Calculated properties

AgIO$_{3}$ [R3m]
functional: DFT (PBEsol)
lowest optical phonon at the zone centre (negative if imaginary): -68.77 cm⁻¹
mean electronic relative permittivity: 4.938
long-wavelength refractive index (mean over directions): 2.222
birefringence (extraordinary less ordinary index): -0.204

BiAlPAs [P$\bar{4}$m2]
functional: DFT (r2SCAN)
lowest optical phonon at the zone centre (negative if imaginary): -77.82 cm⁻¹

MgPt$_{5}$ [Cmmm], uniaxial [100] strain of -0.75%
functional: DFT (r2SCAN)
lowest optical phonon at the zone centre (negative if imaginary): 91.83 cm⁻¹

NaCoO$_{2}$ [P4/nmm]
functional: hybrid DFT (HSE06)
remark: not the ground state; doubtful: two programs disagree under PBEsol
lowest optical phonon at the zone centre (negative if imaginary): 93.95 cm⁻¹

Cu8Ag [I4/mmm]
functional: EAM (force field)
lowest optical phonon at the zone centre (negative if imaginary): 99.56 cm⁻¹

In$_{3}$GaP$_{3}$As [Amm2], biaxial ε$_{∥}$ = +1%, (001) plane
functional: hybrid DFT (HSE06)
lowest optical phonon at the zone centre (negative if imaginary): 56.25 cm⁻¹

Sn$_{2}$CSi$_{5}$ [Cmm2]
functional: DFT (r2SCAN)
lowest optical phonon at the zone centre (negative if imaginary): 86.16 cm⁻¹

ordered Mg$_{0.25}$Cd$_{0.75}$Te [I$\bar{4}$2m]
functional: DFT (PBEsol)
lowest optical phonon at the zone centre (negative if imaginary): 36.69 cm⁻¹
mean lattice thermal conductivity at 300 K: 4.332 W/(m K)
lattice thermal conductivity across the c axis at 300 K: 4.341 W/(m K)
lattice thermal conductivity along the c axis at 300 K: 4.313 W/(m K)
mean lattice thermal conductivity at 300 K with a single isotope of each element: 4.395 W/(m K)

Ag$_{2}$CdSiSSe$_{3}$ [Cm], biaxial ε$_{∥}$ = +1%, (001) plane
functional: HSE12
lowest optical phonon at the zone centre (negative if imaginary): 37.46 cm⁻¹

MgZrIrAl [F$\bar{4}$3m], at the lattice parameters of MgZrIrIn
functional: hybrid DFT (HSE06)
lowest optical phonon at the zone centre (negative if imaginary): 117.7 cm⁻¹

La$_{2}$TaNb$_{3}$Co$_{4}$ [C222]
functional: PET-OMat-S (machine-learned potential)
lowest optical phonon at the zone centre (negative if imaginary): 67.62 cm⁻¹

HP-clinoenstatite MgSiO$_{3}$, at 8 gigapascals
functional: DFT (r2SCAN)
lowest optical phonon at the zone centre (negative if imaginary): 173.2 cm⁻¹

Mg$_{2}$ScPd$_{2}$ [C2/m], uniaxial [001] strain of +1.6%
functional: hybrid DFT (HSE06)
lowest optical phonon at the zone centre (negative if imaginary): 80.60 cm⁻¹

Cu$_{2}$Al$_{3}$ [P$\bar{3}$m1], at the lattice parameters of Ru$_{2}$Al$_{3}$
functional: DFT (r2SCAN)
lowest optical phonon at the zone centre (negative if imaginary): 109.0 cm⁻¹

NaLiSrSiO$_{4}$ [I$\bar{4}$], biaxial ε$_{∥}$ = -2%, (001) plane
functional: DFT (r2SCAN)
lowest optical phonon at the zone centre (negative if imaginary): 144.6 cm⁻¹
mean electronic relative permittivity: 2.812
long-wavelength refractive index (mean over directions): 1.677
birefringence (extraordinary less ordinary index): 0.019

AuS2Br [C2221]
functional: rVV10
lowest optical phonon at the zone centre (negative if imaginary): 34.29 cm⁻¹